Calculated properties

Bi2NiTiO6 [R3, No. 146] | r²SCAN+U | stiffness matrix element C15: -2.7 GPa
HfZr2NiCu2In3 [Amm2] | DFT (r2SCAN) | stiffness matrix element C11: 162 GPa | stiffness matrix element C12: 105 GPa | stiffness matrix element C13: 102 GPa | stiffness matrix element C22: 210 GPa | stiffness matrix element C23: 80.3 GPa | stiffness matrix element C33: 210 GPa
La2MnIn8 [P4/mmm] | DFT (r2SCAN) | stiffness matrix element C11: 94.1 GPa | stiffness matrix element C12: 24.0 GPa | stiffness matrix element C13: 37.9 GPa | stiffness matrix element C33: 98.0 GPa | stiffness matrix element C44: 32.6 GPa | stiffness matrix element C66: 30.3 GPa
NaSn2Cl5 [Pnnm, No. 58] | r²SCAN+rVV10 | stiffness matrix element C11: 24.7 GPa | stiffness matrix element C12: 13.4 GPa | stiffness matrix element C13: 9.0 GPa | stiffness matrix element C22: 27.5 GPa | stiffness matrix element C23: 16.8 GPa | stiffness matrix element C33: 34.0 GPa
K3Fe2Cl9 [P-3m1] | r²SCAN+U+rVV10 | stiffness matrix element C11: 50.5 GPa | stiffness matrix element C12: 18.3 GPa | stiffness matrix element C13: 13.6 GPa | stiffness matrix element C33: 46.7 GPa | stiffness matrix element C44: 10.8 GPa | stiffness matrix element C14: 3.2 GPa
YCoGa3Ge [I4mm, No. 107] | DFT (r2SCAN) | stiffness matrix element C11: 191 GPa | stiffness matrix element C12: 35.6 GPa | stiffness matrix element C13: 60.9 GPa | stiffness matrix element C33: 177 GPa | stiffness matrix element C44: 51.9 GPa | stiffness matrix element C66: 50.3 GPa
Ta3V(PO4)6 [P1] | r²SCAN+U | stiffness matrix element C11: 161 GPa | stiffness matrix element C12: 40.4 GPa | stiffness matrix element C13: 56.2 GPa | stiffness matrix element C22: 155 GPa | stiffness matrix element C23: 55.1 GPa | stiffness matrix element C33: 73.0 GPa
SnO [Pmn21, No. 31] | r²SCAN+rVV10 | stiffness matrix element C44: 17.9 GPa | stiffness matrix element C55: 28.9 GPa | stiffness matrix element C66: 7.0 GPa
Ca2WO5 [C2, No. 5] | DFT (r2SCAN) | stiffness matrix element C44: 14.8 GPa | stiffness matrix element C55: 52.5 GPa | stiffness matrix element C66: 39.4 GPa | stiffness matrix element C15: -20.6 GPa | stiffness matrix element C25: 9.6 GPa | stiffness matrix element C35: -14.2 GPa
CaYCuSe3 [Cmcm, No. 63] | DFT (r2SCAN) (remark: elastically unstable) | stiffness matrix element C44: -1.3 GPa | stiffness matrix element C55: 30.5 GPa | stiffness matrix element C66: 35.0 GPa
Ba3YPtRuO9 [C2/m, No. 12] | DFT (r2SCAN) | stiffness matrix element C44: 22.5 GPa | stiffness matrix element C55: 23.7 GPa | stiffness matrix element C66: 60.9 GPa | stiffness matrix element C15: 2.4 GPa | stiffness matrix element C25: 3.1 GPa | stiffness matrix element C35: 0.8 GPa
GaCrS3 [Pnma, No. 62] | DFT (r2SCAN) | stiffness matrix element C11: 54.6 GPa | stiffness matrix element C12: 20.7 GPa | stiffness matrix element C13: 36.6 GPa | stiffness matrix element C22: 131 GPa | stiffness matrix element C23: 16.8 GPa | stiffness matrix element C33: 66.3 GPa
VMoO2 [Pc] | r²SCAN+U | stiffness matrix element C11: 394 GPa | stiffness matrix element C12: 114 GPa | stiffness matrix element C13: 123 GPa | stiffness matrix element C22: 197 GPa | stiffness matrix element C23: 79.2 GPa | stiffness matrix element C33: 238 GPa
ScRhPdSn [F-43m, No. 216] | DFT (r2SCAN) | stiffness matrix element C11: 177 GPa | stiffness matrix element C12: 142 GPa | stiffness matrix element C44: 70.2 GPa
La2Co2In [Cmmm, No. 65] | DFT (r2SCAN) | stiffness matrix element C44: 26.9 GPa | stiffness matrix element C55: 34.9 GPa | stiffness matrix element C66: 39.3 GPa
NaCr3O8 [C2/m, No. 12] | r²SCAN+U | stiffness matrix element C11: 79.3 GPa | stiffness matrix element C12: 37.5 GPa | stiffness matrix element C13: 16.3 GPa | stiffness matrix element C22: 172 GPa | stiffness matrix element C23: 32.0 GPa | stiffness matrix element C33: 50.0 GPa